LAK gives Sr3SSe2 (P-3m1, trigonal) (uniaxially strained by -0.5% along [1-100]) a strain energy per atom of 0.215 meV atom⁻¹ and a uniaxial stress σ (positive in tension) of -0.356 GPa.

DFT-PBEsol gives GaAl2PSb2 (P3m1) (+2.4% biaxial strain in the (0001) plane) a strain energy per atom of 10.59 meV atom⁻¹ and an average in-plane stress (tensile positive) of 2.652 GPa.